First-principles data

Task: estimate the PBEsol+DMFT at 600 K with a fixed double counting, paramagnetic result for V3Co2NiSi3 (vanadium cobalt nickel silicide) (Amm2) (double counting: fixed, bands: pbesol, kelvin: 600).
Answer: paramagnet's gap by DMFT 0.0 eV, mass enhancement by DMFT 1.69, electronic heat capacity coefficient γ by DMFT, per formula unit 39.5 mJ/(mol K²), paramagnet's largest lasting local moment along one axis by DMFT 0.71 μB and largest instantaneous local moment along one axis by DMFT 2.01 μB

Q: What does r²SCAN+U give for Sr3VO5 (strontium vanadium oxide) (P1)?
A: The formation energy is -3.00 eV per atom.

Q: What does DFT (r2SCAN) give for ordered K0.5Li0.5O (C2/m)?
A: The energy above competing phases is 23 meV/atom.

Task: estimate the DFT (r2SCAN) result for ordered Ba1.5Sr0.5TiReO6 (Pn-3m).
Answer: formation energy -2.88 eV per atom

Task: estimate the r²SCAN+rVV10 result for Ni2Sc2Te5 (nickel scandium telluride) (Cm).
Answer: magnetic moment 0.00 μB per atom

Task: estimate the DFT (r2SCAN) result for MgO (magnesium oxide).
Answer: bulk modulus 167 GPa
Experiment gives MgO (Fm-3m) a bulk modulus of 163 GPa (300 K, adiabatic).

Task: estimate the r²SCAN+rVV10 result for ScSiSe (P-3m1).
Answer: volume 22.3 Å³ per atom

Task: estimate the r²SCAN+rVV10 result for Sn2F (tin fluoride) (I41/amd) (without spin polarization).
Answer: formation energy -1.09 eV per atom